First-principles data

pyrochlore V2Lu2O7, uniaxial ε_[110] = +2.4%, ε⊥ = 0 by r2SCAN (remark: without LO-TO splitting) → highest Γ-point phonon frequency 740 cm^-1